First-principles data

When boron solute at the Σ3[1$\bar{1}$0](111) symmetrical tilt grain boundary in body-centered cubic molybdenum (areal solute density 1/0.69 nm⁻²) is calculated with r2SCAN (remark: only its sign was checked against measurements), the Rice-Wang change in the work of separation per solute atom (negative if embrittling) (solute at its most stable site on either fracture surface) is 0.92 eV and the change in the work of separation per area (solute at its most stable site on either fracture surface) is 0.21 J/m². When a Ga atom (bonded to 4 O; to 5 O without the defect; 2.30 Å from the defect) at interstitial H (charge +1; as a hydroxyl; nearest metals Ga at 2.3 Å, Ga at 2.4 Å, Ga at 2.5 Å, Ga at 2.5 Å and Ga at 3.1 Å) in amorphous gallium-zinc oxide (5:1 Ga:Zn) is calculated with LAK on r²SCAN geometries (remark: such values missed their lab check; a learned potential made the glass), the quadrupole coupling C_Q of ⁷¹Ga is -20.3 MHz. When polar orthorhombic HfO$_{2}$ (space group 29) with cation-site Mg at 3.12% and compensating O vacancies on 1.56% of the O sublattice (-1% biaxial strain relative to the polar phase's (111) plane, lowest-energy orientation for this phase, one Hf$_{31}$MgO$_{63}$ SQS cell) is calculated with r²SCAN+rVV10 (remark: not checked against measurements), the shortest edge of the pseudocubic cell is 5.003 Å, the middle edge of the pseudocubic cell is 5.036 Å and the longest edge of the pseudocubic cell is 5.201 Å. When the aqueous reaction H7FO12Si8 (SMILES F[Si]12O[SiH]3O[SiH]4O[SiH]5O[SiH](O3)O[SiH](O[SiH](O5)O[SiH](O4)O1)O2) + H2O → H9FO13Si8 (SMILES O[SiH]1O[SiH]2O[SiH]3O[SiH](O1)O[SiH]1O[SiH](O3)O[SiH](O2)O[Si](O)(F)O1) (in pure water, 1 M undissociated molecules, continuum solvation only) is calculated with r²SCAN-D4/SMD//B3LYP-D4 (remark: checked against only a few measurements), the Gibbs energy of reaction at 25 °C is 14.4 kJ/mol. When CH$_{2}$OH* → CH$_{2}$* + OH* on Al/Rh-terminated RhAl(110) is calculated with r²SCAN+rVV10//rev-vdW-DF2 (remark: the same calculation in rev-vdW-DF2 missed its lab check), the activation barrier from the adsorbed reactant is 0.54 eV. When one Ru atom coadsorbed with 0.25 monolayer of O on Co(0001) is calculated with RPBE (remark: the same calculation in r2SCAN+rVV10 missed its lab check on metal adatoms; functionals disagree on its spin; the added element's arrangement is assumed), the adsorption energy from the free atom (negative if bound) is -3.776 eV. We ran one-shot HSE06 on r²SCAN+rVV10 orbitals and geometries on a free-standing (111) film of 5 cation layers cut from polar orthorhombic (Pca21) ZrO2 (polar axis c, with 1 HCl taken up on each face per 46 Å² cell) (remark: not checked against measurements; includes the effect of the field from its faces' net charge; it may have no barrier to the lower form; only metastable) and found that its excess energy per surface area (mean of both faces, relative to the crystal and free HCl at 0 K) is 0.710 J/m², its energy relative to the bulk monoclinic (P21/c) phase and free HCl at 0 K is 265.1 meV per cation and its energy change from the bare film (per HCl taken up, negative if favorable) is -1.530 eV. When La$_{3}$TiBi$_{5}$ (#193) (structure optimized with r2SCAN) is calculated with HSE06 (remark: without dispersion, so weakly bound layers or chains may lie too far apart), the mean Fermi velocity is 7.52 ×10⁵ m/s. We ran r2SCAN on an O atom (bonded to 1 In, 2 Ga and 1 Zn; 2.84 Å from the defect) at interstitial H (charge -1; as H on metal; nearest metals Zn at 1.7 Å, In at 2.0 Å, In at 2.6 Å, Zn at 3.0 Å and Ga at 3.1 Å) in a-InGaZnO (In:Ga:Zn = 1:2:1) (remark: such values missed their lab check; a learned potential made the glass; usually not the lowest form at this charge) and found that its quadrupole coupling C_Q of ¹⁷O is 3.74 MHz and its field-gradient asymmetry η is 0.54. We ran ωB97X-D3(BJ) on the transition state of the gas-phase protolysis Pt(MeCp)(CH3)3 + CH3OH → Pt(CH3O)(CH3)3 + MeCpH (singlet path; MeCpH: 1-methylcyclopentadiene) and found that its magnitude of the imaginary frequency is 546 cm-1 and its total Hirshfeld charge on the first reactant's atoms is 0.18 e. We ran rev-vdW-DF2 on adsorbed layer of H atoms on Al-terminated RuAl(100) (supercell area of 1.07 nm²) (remark: lies above a mixture of thinner and denser layers in rev-vdW-DF2) and found that its work function (3.7 per nm²) is 4.07 eV, its mean Bader charge per adsorbate (3.7 per nm²) is -0.57 e, its work function (7.4 per nm²) is 4.71 eV, its mean Bader charge per adsorbate (7.4 per nm²) is -0.56 e, its work function (11.2 per nm²) is 4.88 eV and its mean Bader charge per adsorbate (11.2 per nm²) is -0.55 e. When HfCl4 adsorbed on a full inhibitor layer of (dimethylamino)trimethylsilane (bound by SiMe3(NMe2) + H* → SiC3H9* + C2H7N; 3.9 per nm²), less one molecule per cell, on amorphous Ta$_{2}$O$_{5}$ surface bearing 4.7 OH groups per nm² (A = 1.27 nm², P = 10 Pa) is calculated with transition-state theory on rev-vdW-DF2//r²SCAN+rVV10 (remark: not checked against measurements; one patch of a glass that a learned potential made; the slab has a lower form; with estimated vibrations), the log10 of the equilibrium fractional coverage by the intact molecule, ignoring reactions (250 °C) is -7.9. When the gas-phase dissociative electron attachment e⁻ + NMe2Pr → nPr + NMe2⁻ (parent molecule: N,N-dimethylpropylamine) is calculated with B2GP-PLYP-D3(BJ)//ωB97X-D3(BJ) (remark: not checked against measurements), the thermochemical threshold energy at 0 K is 2.74 eV. We ran LC-ωPBE on a threefold-coordinated N with a dangling bond (bonded to three Ga) near Si$_{3}$N$_{4}$/GaN interfaces on polar GaN faces (0.8 Å into the GaN from interface 2, the N face, (000-1), of GaN against Si3N4, total charge 0, reaction: N• + H2 → N-H + H) (remark: one path at one site in one model; the released atom ends up bonded, not free; not checked against measurements) and found that its energy of the transition state relative to the neutral dangling bond alone and H2 in the gas is 0.70 eV and its reaction energy from separated reactants to separated products is -0.44 eV. We ran rev-vdW-DF2//r²SCAN+rVV10 on P(NMe2)3 adsorbed on α-cristobalite SiO2(101) with 4.9 single silanols per nm² (coverage 0.61 per nm², intact) (remark: the same calculation in r2SCAN+rVV10 missed its lab check) and found that its adsorption energy (negative if bound) is -0.89 eV. We ran LAK on r²SCAN geometries on an O atom (bonded to 4 In at 2.13 to 2.29 Å) (the lower in coupling of 2 such) in a-InGaZnO (In:Ga:Zn = 4:1:1) (no defects, quench #4) (remark: such values missed their lab check; a learned potential made the glass) and found that its quadrupole coupling C_Q of ¹⁷O is -2.00 MHz. We ran scalar-relativistic ωB97M-V on a two-atom system of uncharged K and Rb in free space (head-on approach along the lowest potential curve found, at the stated c.m. energy) (remark: not checked against measurements) and found that its distance of closest approach (at 1 eV) is 2.511 Å, its distance of closest approach (at 3 eV) is 2.184 Å, its distance of closest approach (at 10 eV) is 1.813 Å, its distance of closest approach (at 30 eV) is 1.469 Å, its distance of closest approach (at 100 eV) is 1.101 Å and its distance of closest approach (at 300 eV) is 0.812 Å. When a Ga atom (bonded to 4 O; 3.57 Å from the defect) at an O vacancy (charge +2; the missing O was bonded to 3 Ga; nearest metals Ga at 2.0 Å, Ga at 2.2 Å, Ga at 2.4 Å, Zn at 3.1 Å and Ga at 3.1 Å) in amorphous gallium-zinc oxide (2:1 Ga:Zn) is calculated with LAK on r²SCAN geometries (remark: such values missed their lab check; a learned potential made the glass), the quadrupole coupling C_Q of ⁷¹Ga is 23.0 MHz. When N_O in amorphous In-Ga-Zn-O (In:Ga:Zn = 3:1:1) (O site originally coordinated by Ga (2.00 Å) and three In (2.19, 2.32 and 2.34 Å)) is calculated with r2SCAN (remark: a learned potential made the glass; not checked against measurements, and a related check on crystals missed; a single hole may be bound too weakly; one site in one model), the transition level below conduction band (+1/0) is 0.77 eV, the transition level below conduction band (0/-1) is 0.60 eV, the transition level above valence band (+1/0) is 0.54 eV and the transition level above valence band (0/-1) is 0.71 eV. We ran rev-vdW-DF2 on F(ads) on bare TaC(100), atomic adsorption (adsorbate density 0.78 nm^-2) (remark: the same calculation in r2SCAN+rVV10 missed its lab check) and found that its adsorption energy (negative if bound) is -5.49 eV and its adsorption energy (against half a free F2 molecule) is -4.30 eV. When wurtzite-type AlN with magnesium substituted on 8.33% and zirconium on 8.33% of the cation sites ((0001) growth plane, -1% biaxial strain, disorder represented by a single quasi-random Al$_{40}$Mg$_{4}$Zr$_{4}$N$_{48}$ supercell) is calculated with r²SCAN+rVV10 (remark: the same calculation in HSE06 missed its lab check), the calculated band gap (counting any defect levels) is 2.96 eV. We ran transition-state theory on optB88-vdW//r²SCAN+rVV10 on the reaction O-H* + SiMe3(NMe2) → O-SiMe3* + HNMe2 (SiMe3(NMe2) = (dimethylamino)trimethylsilane) on amorphous MoO$_{3}$, OH coverage 4.1 nm⁻² (native MoOx model) (A = 1.46 nm², P = 10 Pa) (remark: r2SCAN+rVV10 missed its lab check on sticking probabilities; a lower, reacted state exists; from a constrained structure, not a true saddle; one patch of a glass that a learned potential made; with estimated vibrations) and found that its log10 of the reaction probability per collision (250 °C) is -1.9. We ran r²SCAN on r²SCAN+rVV10 geometries on a surface W atom (bonded to 10 W, and to O of the adsorbate; 0.1 Å above the adsorbate-free surface's top heavy atom) beside intact adsorbed iPrOH on clean W(110) (0.88 nm⁻² coverage) and found that its Bader charge of W (ground state) is 0.24 e and its Bader charge of W (with the core hole, counting its charge) is -0.32 e. We ran r2SCAN on F on N's site next to a vacancy of Ga in wurtzite GaN (P63mc) (charge 0, C1 but nearly Cs symmetry) and found that its mean distance from F to 3 Ga neighbours (for the defect's F) is 2.079 Å and its net spin moment is 1 μB. When L12 Pt$_{3}$Ag (structure optimized with r2SCAN) is calculated with PBEsol, the product ρλ of resistivity and mean free path (constant mean free path) is 6.85 ×10⁻¹⁶ Ω m². We ran r²SCAN+rVV10 on rev-vdW-DF2 geometries on an ordered monolayer of the thiol C12H23F3S (R-SH → RS* + ½ H2, R = 12,12,12-trifluorododecyl) on clean Ru(0001) (coverage 3.97 molecules nm⁻², 1 per surface cell) (remark: this kind of calculation missed its lab check; such changes were mostly too negative) and found that its change in work function on coating is -0.88 eV. We ran PBEsol ΔSCF on r²SCAN+rVV10 geometries on an I atom (bonded to 3 Cu of the surface; one of 3 alike) of reacted SiI4 (split into ISi (on Cu) and 3 × I (on Cu)) on clean Cu(111) (1.14 nm⁻² coverage) (remark: not checked against measurements; other products may be lower) and found that its core-level I 3d5/2 binding-energy shift (relative to I bonded to Si in gaseous SiI4, after adding the adsorbate-free surface's work function) is -2.21 eV. We ran ωB97X-D3(BJ) on gaseous Ir(C2H4)⁺ (triplet, cation of: (ethylene)iridium) and found that its Ir-C distance (center to ligand) is 2.088 Å. We ran r²SCAN+rVV10 on a free-standing (110) slab of polar orthorhombic (Pca21) Hf$_{0.5}$Zr$_{0.5}$O$_{2}$ with 8 cation layers (5 H$_{2}$O adsorbed for every 37 Å² of each face, alternately stacked Hf and Zr planes, polar direction parallel to c) (remark: not checked against measurements) and found that its mean cation Bader charge in cation layer 1 (counted from the surface, mean of both faces) is 2.70 e, its mean cation Bader charge in cation layer 2 (counted from the surface, mean of both faces) is 2.67 e, its mean cation Bader charge in cation layer 3 (counted from the surface, mean of both faces) is 2.67 e and its mean cation Bader charge in cation layer 4 (counted from the surface, mean of both faces) is 2.67 e. We ran HSE06+D3(BJ)//r²SCAN+rVV10 on a 2-atom Ir cluster on Ge(100)-(2×1), with one H on each dimer atom (lowest form found, including any reaction with the surface) (remark: the same calculation in r2SCAN+rVV10 missed its lab check; may include a change of the surface itself; it reacts with the surface, and a lower structure may well be missing) and found that its binding energy per atom against isolated adatoms (positive if bound) is 1.03 eV and its binding energy per atom against free atoms (positive if bound) is 5.78 eV. We ran r2SCAN on polar orthorhombic (space group No. 29) HfO$_{2}$ co-substituted with Al (3.12% of cation sites) and Gd (3.12% of cation sites) plus compensating O-site vacancies (1.56% of O sites) (zero pressure, one Hf$_{30}$AlGdO$_{63}$ SQS) (remark: not checked against measurements) and found that its Hill bulk modulus is 203 GPa and its Hill shear modulus is 104 GPa. When wurtzite-type Al$_{0.67}$Sc$_{0.33}$N with zinc substituted on 2.08% and titanium on 2.08% of the cation sites (stress-free, Al$_{30}$Sc$_{16}$TiZnN$_{48}$ SQS supercell, one configuration, monodomain) is calculated with r²SCAN+rVV10 (remark: not checked against measurements), the piezoelectric constant e33 is 2.66 C/m², the piezoelectric constant e31 is -0.73 C/m², the piezoelectric constant e15 is -0.24 C/m² and the piezoelectric constant e31,f of a clamped film is -2.51 C/m².